formula	system	theory	remark	result
HfO2(001) (monoclinic, aminated, 3.8 bridging NH2 + 3.8 bridging OH per nm²)	surface O atom (bonded to H and 2 Hf; donating an H bond to O; 0.4 Å below the adsorbate-free surface's top heavy atom) beside reacted hexafluorobutadiene (split into C4F5 (on O) and F (on Hf)), at a coverage of 0.95/nm²	PBEsol ΔSCF on r2SCAN+rVV10 geometries	its lab check passed, but had no case like this; the surface is metastable, as it has a lower form; other products may be lower	O 1s core-level binding energy (CLBE, from the surface's pre-adsorption vacuum level, aligned to one measured peak) 536.00 eV; oxygen 1s core-electron binding energy shift (ΔCEBE) from the same level in the substrate 1.19 eV
hydroxylated α-Al2O3(0001) (15.3 bridging OH/nm²)	O atom (in a molecule with no bond to the surface; bonded to H and C; accepting 2 H bonds from O, donating an H bond to O) of intact adsorbed BuOH, at a coverage of 0.73/nm²	PBEsol ΔSCF on r2SCAN+rVV10 geometries	-	O 1s core-level binding energy (CLBE, from the surface's pre-adsorption vacuum level, aligned to one measured peak) 536.75 eV; oxygen 1s core-electron binding energy shift (ΔCEBE) from the same level in the substrate 2.41 eV
OH/H2O-terminated GaN(0001) (3:1, one adsorbate on each top Ga atom)	surface O atom (bonded to 2 H and Ga; donating 2 H bonds to O; level with the adsorbate-free surface's top heavy atom; one of 2 alike) beside the adsorbed product of the step O-H* + ZnEt2 → O-ZnEt* + C2H6, at a coverage of 0.95/nm²	HSE06 ΔSCF on r2SCAN+rVV10 geometries	its lab check passed, but had no case like this; the slab has an unscreened polarization field; the surface is metastable, as it has a lower form; the slab's own field lowers the top's lines by roughly 0.2 eV against the substrate's; the product may have lower forms	O 1s core-level binding energy (CLBE, from the surface's pre-adsorption vacuum level, aligned to one measured peak) 538.25 eV
hydroxylated anatase TiO2 (001) facet with 4.7 singly coordinated OH groups per nm²	surface O atom (bonded to 2 Ti, and to Hf of the adsorbate; 1.0 Å below the adsorbate-free surface's top heavy atom; one of 2 alike) beside intact adsorbed Hf(NMe2)4, at a coverage of 0.78/nm²	r2SCAN ΔSCF on r2SCAN+rVV10 geometries	its lab check passed, but had no case like this; the real surface's full reconstruction is left out; at best metastable, as a reacted form is lower	O 1s core-level binding energy (CLBE, from the surface's pre-adsorption vacuum level, aligned to one measured peak) 535.69 eV; oxygen 1s core-electron binding energy shift (ΔCEBE) from the same level in the substrate 0.03 eV; initial-state component of the O 1s binding energy shift with respect to the substrate line -0.12 eV; O 1s final-state shift vs. the substrate line 0.15 eV